aqueous oxidation of the Si-P bond of SiH2(OH)-PH2 (a cluster model of phosphorus-doped silicon) by H2O2 with HCl, extra explicit H2O: 3, etchant: 1 M and preassociated, oxidation: multistep
functional: DLPNO-CCSD(T)/CBS//B3LYP-D4 plus ωB97M-V/SMD solvation
remark: this method missed its lab check
Gibbs free energy of the reactant complex relative to the separated reactants at 25 °C: 19.0 kJ/mol
ΔG(separated reactants → TS1) for Si-O formation with 2 H transfers at 25 °C: 63.3 kJ/mol
G_rel of the intermediate (adduct, 25 °C, separated reactants as reference): 49.7 kJ/mol
G(TS2) − G(separated reactants) at 25 °C (TS2: P–O formation, Si–P and O–O cleavage, H transfer): 87.0 kJ/mol
Gibbs free energy change from the separated reactants to the product complex at 25 °C: -422.9 kJ/mol

Si–O scission (cluster: Si(CH3)(OH)2-OSi(OH)3, model for: low-k SiCOH, etchant: aq. H3PO4 with H3O⁺), 3 additional explicit water molecules, 1 M preassociated etchant, associative pathway
functional: r²SCAN-D4/SMD//B3LYP-D4
remark: this method missed its lab check
Gibbs free energy of the reactant complex relative to the separated reactants at 25 °C: 6.3 kJ/mol
Gibbs free energy of the first transition state (Si-O bond formation and H transfer) relative to the separated reactants at 25 °C: 58.7 kJ/mol
Gibbs free energy of the first intermediate (adduct) relative to the separated reactants at 25 °C: 45.0 kJ/mol
G(TS2) − G(separated reactants) for H transfer at 25 °C: 70.1 kJ/mol
Gibbs free energy of the second intermediate (adduct) relative to the separated reactants at 25 °C: 72.5 kJ/mol
ΔG‡ for Si-O bond cleavage via TS3 measured from the separated reactants at 25 °C: 80.7 kJ/mol

aqueous cleavage of the Sn-O bond of Sn(OH)3-OGa(OH)2(H2O) (a cluster model of an oxide of In, Ga, Zn or Sn, such as IGZO or ITO) by oxalic acid, plus 3 explicit H2O, etchant conc. 1 M, route beginning with attachment of the incoming group to the metal
functional: LC-ωPBE-D3(BJ)/SMD//B3LYP-D4
remark: this method missed its lab check; includes the metal's uptake of water; the metal may hold too few waters; forms with a further bridge, which can be much lower, were left out
Gibbs free energy of the reactant complex relative to the separated reactants at 25 °C: -75.4 kJ/mol
free energy of the Sn–O bond-forming transition state TS1 relative to the isolated reactants at 25 °C: -53.5 kJ/mol
Gibbs free energy of TS2 (Sn–O bond formation) relative to the separated reactants at 25 °C: -59.6 kJ/mol
G(INT2) − G(separated reactants) at 25 °C (bond intact, new non-aqua ligand on the metal): -127.3 kJ/mol

Si–Si bond-breaking reaction of NH4⁺/F⁻ with Si(SiH3)3-SiH3, a cluster model for silicon, in water, with 3 extra waters treated explicitly, 1 mol L⁻¹ preassembled etchant, direct pathway involving no adduct
functional: r²SCAN-D4/SMD//B3LYP-D4
remark: this method missed its lab check
Gibbs free energy of the reactant complex relative to the separated reactants at 25 °C: 31.8 kJ/mol
Gibbs free energy of the intermediate (bond cleaved, new group on the central atom) relative to the separated reactants at 25 °C: 128.0 kJ/mol
G(TS2) − G(separated reactants) for H transfer at 25 °C: 134.8 kJ/mol
Gibbs free energy change from the separated reactants to the product complex at 25 °C: 22.4 kJ/mol

Mo-N bond breaking by aqueous HCl etchant on surface-oxidized Mo nitride (surface cluster model MoO2(OH)-NHMoO2OH), with 3 extra waters treated explicitly, 1 mol L⁻¹ preassembled etchant, metal first coordinates the incoming group
functional: ωB97M-V/SMD//B3LYP-D4
remark: this method missed its lab check; includes the metal's uptake of water; the metal may hold too few waters; forms with a further bridge, which can be much lower, were left out
Gibbs free energy of the reactant complex relative to the separated reactants at 25 °C: -34.9 kJ/mol
free energy of the Mo–Cl bond-forming transition state TS1 relative to the isolated reactants at 25 °C: -11.0 kJ/mol
free energy at 25 °C of the intermediate with the bond unbroken and a new non-aqua ligand on the metal centre, relative to the isolated reactants: -30.8 kJ/mol
ΔG(TS2, Mo–N cleavage + H transfer) vs. separated reactants at 25 °C: -7.9 kJ/mol
Gibbs free energy change from the separated reactants to the product complex at 25 °C: -90.0 kJ/mol

reaction of H3O⁺(aq) with the SiO2 model cluster SiF3-OSi(OH)3 that hydrolyzes the Si–O bond, 1 additional explicit water molecule(s), etchant 1 mol/L, associative pathway
functional: ωB97M-V/SMD//B3LYP-D4
remark: this method missed its lab check; with so few waters the separated reactants lie too high, so the etchant seems too reactive
Gibbs free energy of the reactant complex relative to the separated reactants at 25 °C: 30.4 kJ/mol
free energy of the Si–O bond-forming transition state TS1 relative to the isolated reactants at 25 °C: 57.3 kJ/mol
Gibbs free energy of the first intermediate (adduct) relative to the separated reactants at 25 °C: 56.4 kJ/mol
ΔG(TS2, 2 H transfers) vs. separated reactants at 25 °C: 103.4 kJ/mol
Gibbs free energy of the second intermediate (adduct) relative to the separated reactants at 25 °C: 73.9 kJ/mol
ΔG‡ for Si-O bond cleavage via TS3 measured from the separated reactants at 25 °C: 74.4 kJ/mol

water-induced splitting of the Si–N linkage of SiF3-N(SiH3)2 (a molecular model of silicon nitride) in aqueous media, A-type (associative) path, +1 explicit H2O, neat water
functional: DLPNO-CCSD(T)/CBS//B3LYP-D4 plus ωB97M-V/SMD solvation
remark: this method missed its lab check
Gibbs free energy of the reactant complex relative to the separated reactants at 25 °C: 28.0 kJ/mol
Gibbs free energy of the first intermediate (adduct) relative to the separated reactants at 25 °C: 30.6 kJ/mol
ΔG(TS2, 2 H transfers) vs. separated reactants at 25 °C: 77.2 kJ/mol
Gibbs free energy of the second intermediate (adduct) relative to the separated reactants at 25 °C: 10.4 kJ/mol
ΔG‡ for Si-N bond cleavage via TS3 measured from the separated reactants at 25 °C: 17.4 kJ/mol
Gibbs free energy change from the separated reactants to the product complex at 25 °C: -3.6 kJ/mol

the aqueous cleavage of the Si-O bond of SiF3-OSi(OH)3 (a cluster model of SiO2) by OH⁻, 1 further explicit water, etchant at 1 mol/L, associative path
functional: ωB97M-V/C-PCM//B3LYP-D4
remark: this method missed its lab check; with so few waters the separated reactants lie too high, so the etchant seems too reactive
Gibbs free energy of the reactant complex relative to the separated reactants at 25 °C: -52.0 kJ/mol
Gibbs free energy of the first transition state (Si-O bond formation and H transfer) relative to the separated reactants at 25 °C: -50.9 kJ/mol
Gibbs free energy of the first intermediate (adduct) relative to the separated reactants at 25 °C: -133.2 kJ/mol
Gibbs free energy of TS2 (Si–O bond formation) relative to the separated reactants at 25 °C: -100.4 kJ/mol
Gibbs free energy of the second intermediate (adduct) relative to the separated reactants at 25 °C: -98.6 kJ/mol
Gibbs free energy change from the isolated reactants to the third transition state (coupled Si-O cleavage and H transfer) at 25 °C: -44.2 kJ/mol

the aqueous cleavage of the Si-O bond of SiF3-OSiH3 (a cluster model of SiO2) by OH⁻, 4 further explicit waters, etchant at 1 mol/L, associative path
functional: DLPNO-CCSD(T)/CBS//B3LYP-D4 plus ωB97M-V/SMD solvation
remark: this method missed its lab check
Gibbs free energy of the reactant complex relative to the separated reactants at 25 °C: 36.2 kJ/mol
Gibbs free energy of the first intermediate (adduct) relative to the separated reactants at 25 °C: -73.3 kJ/mol
Gibbs free energy of TS2 (Si–O bond formation) relative to the separated reactants at 25 °C: -39.3 kJ/mol
Gibbs free energy of the second intermediate (adduct) relative to the separated reactants at 25 °C: -39.8 kJ/mol
G(INT3, adduct) − G(separated reactants) at 25 °C: 3.7 kJ/mol
ΔG for forming the fourth intermediate, an adduct, from the isolated reactants at 25 °C: -19.8 kJ/mol

cleavage of the Si-C bond of SiF3-CH2OH by water in aqueous solution, with SiF3-CH2OH as a cluster model of a low-k film as made or after a plasma, associative route in pure H₂O, 3 explicit waters in addition to the reactants
functional: LC-ωPBE-D3(BJ)/SMD//B3LYP-D4
remark: this method missed its lab check
Gibbs free energy of the reactant complex relative to the separated reactants at 25 °C: 18.5 kJ/mol
Gibbs free energy of the first transition state (Si-O bond formation and H transfer) relative to the separated reactants at 25 °C: 51.3 kJ/mol
G_rel of the intermediate (adduct, 25 °C, separated reactants as reference): 6.3 kJ/mol
Gibbs energy of TS II relative to the separated reactants, Si–O bond formation, Si–C bond cleavage and H transfer, 25 °C: 128.4 kJ/mol
Gibbs free energy change from the separated reactants to the product complex at 25 °C: -90.9 kJ/mol

cleavage of the Mo–O bond by aqueous HF2⁻ in the MoO2(OH)-OMoO2OH cluster model of MoO3, 1 more explicit water molecule(s), etchant 1 M, mechanism in which the metal first takes up the new group
functional: LC-ωPBE-D3(BJ)/SMD//B3LYP-D4
remark: this method missed its lab check; includes the metal's uptake of water; the metal may hold too few waters; with so few waters the separated reactants lie too high, so the etchant seems too reactive; forms with a further bridge, which can be much lower, were left out
Gibbs free energy of the reactant complex relative to the separated reactants at 25 °C: -5.5 kJ/mol
Gibbs free energy of the first transition state (Mo-F bond formation and H transfer) relative to the separated reactants at 25 °C: 11.3 kJ/mol
free-energy difference at 25 °C (first intermediate, with the bond intact and a non-water entering group attached to the metal, minus separated reactants): -27.2 kJ/mol
ΔG(TS2, Mo–F formation + H transfer) vs. separated reactants at 25 °C: -16.7 kJ/mol
G(INT2) − G(separated reactants) at 25 °C (bond intact, new non-aqua ligand on the metal): -38.4 kJ/mol
Gibbs free energy change from the isolated reactants to the third transition state (coupled Mo-O cleavage and H transfer) at 25 °C: -7.9 kJ/mol

Si nitride Si-N bond cleavage by H2PO4⁻ (SiH(OH)2-NHSiH3 cluster, aqueous phase), 3 additional explicit H₂O, etchant at 1 mol L⁻¹, associative reaction path
functional: ωB97M-V/SMD//B3LYP-D4
remark: this method missed its lab check
Gibbs free energy of the reactant complex relative to the separated reactants at 25 °C: 3.2 kJ/mol
free energy of the Si–O bond-forming transition state TS1 relative to the isolated reactants at 25 °C: 58.0 kJ/mol
G_rel of the intermediate (adduct, 25 °C, separated reactants as reference): 4.1 kJ/mol
Gibbs free energy change from the separated reactants to the product complex at 25 °C: -24.4 kJ/mol

aqueous-phase scission of the gallium–antimony bond in Ga(OH)2(H2O)-SbH2 (a molecular model for GaSb) by HBr, with 3 extra waters treated explicitly, 1 mol L⁻¹ preassembled etchant, metal first coordinates the incoming group
functional: LC-ωPBE-D3(BJ)/SMD//B3LYP-D4
remark: this method missed its lab check; includes the metal's uptake of water; the metal may hold too few waters
Gibbs free energy of the reactant complex relative to the separated reactants at 25 °C: -29.4 kJ/mol
free energy of the Ga–Br bond-forming transition state TS1 relative to the isolated reactants at 25 °C: -10.9 kJ/mol
free-energy difference at 25 °C (first intermediate, with the bond intact and a non-water entering group attached to the metal, minus separated reactants): -49.9 kJ/mol
G(TS2) − G(separated reactants) for H transfer at 25 °C: 43.5 kJ/mol
G(INT2) − G(separated reactants) at 25 °C (bond intact, new non-aqua ligand on the metal): 3.7 kJ/mol
ΔG‡ for Ga-Sb bond cleavage via TS3 measured from the separated reactants at 25 °C: 21.8 kJ/mol

wet-chemical oxidation of silicon by an aqueous NH3/H2O2 mixture as modeled at the Si-Si bond of the SiH2(OH)-SiH3 cluster, extra explicit H2O: 3, etchant: 1 M and preassociated, oxidation: multistep
functional: PBE0-D3(BJ)/SMD//B3LYP-D4
remark: this method missed its lab check
Gibbs free energy of the reactant complex relative to the separated reactants at 25 °C: 9.8 kJ/mol
Gibbs free energy of the first transition state (Si-O bond formation and H transfer) relative to the separated reactants at 25 °C: 36.5 kJ/mol
G_rel of the intermediate (adduct, 25 °C, separated reactants as reference): 34.7 kJ/mol
Gibbs energy at 25 °C of the second activated complex (formation of Si–O, scission of Si–Si and O–O, transfer of hydrogen) taking the separated reactants as zero: 44.8 kJ/mol
Gibbs free energy change from the separated reactants to the product complex at 25 °C: -499.5 kJ/mol

aqueous-phase oxidation of the silicon–germanium bond in Si(GeH3)3-GeH3 (a model cluster for SiGe) using H2O2 as the oxidant along with HF, 3 extra explicit H2O, preassociated etchant at 1 mol/L, concerted oxidation
functional: r²SCAN-D4/SMD//B3LYP-D4
remark: this method missed its lab check
Gibbs free energy of the reactant complex relative to the separated reactants at 25 °C: 26.0 kJ/mol
ΔG‡ (separated-reactant reference), Si-O and Ge-O formation with Si-Ge and O-O rupture and 4 H transfers, 25 °C: 100.1 kJ/mol
Gibbs free energy change from the separated reactants to the product complex at 25 °C: -379.4 kJ/mol

breaking of the Ti-N bond of the N-rich Ti nitride cluster model Ti(NH2)3-NHTi(NH2)3 by H3PO4 in water, plus 3 explicit H2O, etchant conc. 1 M, route beginning with attachment of the incoming group to the metal
functional: LC-ωPBE-D3(BJ)/SMD//B3LYP-D4
remark: this method missed its lab check; includes the metal's uptake of water; the metal may hold too few waters; forms with a further bridge, which can be much lower, were left out
Gibbs free energy of the reactant complex relative to the separated reactants at 25 °C: -499.8 kJ/mol
free energy of the Ti–O bond-forming transition state TS1 relative to the isolated reactants at 25 °C: -492.5 kJ/mol
free energy at 25 °C of the intermediate with the bond unbroken and a new non-aqua ligand on the metal centre, relative to the isolated reactants: -558.0 kJ/mol
relative free energy of the second TS (reference: separated reactants), Ti–O bond forming as the Ti–N bond breaks, 25 °C: -499.9 kJ/mol